monoclinic Na2HPO4 (space group P2_1), +1% uniaxial strain along [010] by LDA → calculated minimum vertical band gap 4.865 eV
ZrSSe, nanosheet by HSE → calculated minimum vertical band gap 1.266 eV
trigonal W2SSe3 (space group P3m1) by GFN1-xTB (tight binding) → calculated minimum vertical band gap 1.667 eV
rhombohedral TiLa2MgO6 (space group R-3) by HSEsol → calculated minimum vertical band gap 4.985 eV
monoclinic Ga4PSb2As (space group Pm) by HSE → calculated minimum vertical band gap 0.803 eV
hexagonal GaCa6N5 (space group P6_3/mcm), on the lattice of Sr6GaN5 by GGA-PBE → calculated minimum vertical band gap 0.952 eV
NaHZnSiO4 (space group P212121) by HSE06@PBE → calculated minimum vertical band gap 5.415 eV
tetragonal LiH2N, +1.5% shear strain between [001] and [110] by LDA → calculated minimum vertical band gap 3.325 eV
hexagonal ZnSe (space group P6_3mc), on the lattice of ZnS by HSE06@PBE → calculated minimum vertical band gap 2.903 eV; vs experimental value: ZnSe (F-43m): band gap 2.7 eV (p-type)
4H-SiC (space group P63mc), +0.8% uniaxial strain along [1-100] by GW (G0W0 from PBE) → calculated minimum vertical band gap 4.247 eV; vs experimental value: unstrained SiC (cubic, F-43m): smallest direct gap 6.0 eV (300 K)
orthorhombic TaYSr2F12 (space group C222) by BLYP → calculated minimum vertical band gap 4.608 eV
tetragonal Al2LuLaO6 (space group P4/mmm), at 4.5 GPa by HSE06@PBE → calculated minimum vertical band gap 5.460 eV
monoclinic Cd4S2SeTe (space group Cm), +1.5% uniaxial strain along [010] by HSE06@PBE → calculated minimum vertical band gap 1.293 eV
Li4AlGa3O8 (space group P-3m1) by GGA-PBE → calculated minimum vertical band gap 2.966 eV
Cs2SnI6 (space group Fm-3m), +1% biaxial strain in the (110) plane, other dimensions held by HSE06@PBE → calculated minimum vertical band gap 1.009 eV
Al4Se3S (space group P3m1), on the lattice of Ga4Se3S by HSE06@PBE → calculated minimum vertical band gap 2.652 eV
rhombohedral ZnSiN2 (space group R3m) by r2SCAN+rVV10 → calculated minimum vertical band gap 1.152 eV
monoclinic GeHf3O8 (space group C2), +1.12% shear strain between [001] and [010] by WC → calculated minimum vertical band gap 5.045 eV
rhombohedral ZnCdSeTe (space group R3m), +1.6% biaxial strain in the (0001) plane, other dimensions held by HSE06@PBE → calculated minimum vertical band gap 1.295 eV
YOCl, sheet by r²SCAN → calculated minimum vertical band gap 5.710 eV
cubic TiSrO3, +2% uniaxial strain along [110], other dimensions held by GW (G0W0 from PBE) → calculated minimum vertical band gap 3.554 eV; vs experimental value: unstrained TiSrO3 (cubic perovskite, Pm-3m): smallest direct gap 3.75 eV (Γ-Γ)
monoclinic GeSiO4 (space group P2_1), +3% uniaxial strain along [100] by HSE06@PBE → calculated minimum vertical band gap 6.081 eV
trigonal GaIn5Te2Se4 (space group P3m1), +1% uniaxial strain along [11-20] by PBE+D3 (remark: doubtful: the gap is so narrow that the bands may be crossed or inverted) → calculated minimum vertical band gap 0.168 eV
orthorhombic GeSi2O6 (space group C222), +3% uniaxial strain along [001], other dimensions held by vdW-DF-cx → calculated minimum vertical band gap 4.512 eV